Calculated properties

With LDA on r²SCAN+rVV10 geometries, we obtain for a free-standing (101) film of 6 cation layers cut from tetragonal (P42/nmc) ZrO2 (indexed on a 3.6 × 3.6 × 5.2 Å cell, with 2 H2O taken up on each face, doped with 2 Al for Zr and 1 O vacancy per 45 Å² cell, dopants in the middle layers) (remark: not checked against measurements; the doped film is only metastable; sensitive to the arrangement of H) an unsigned change in vacuum-level step relative to the undoped film of 0.57 eV.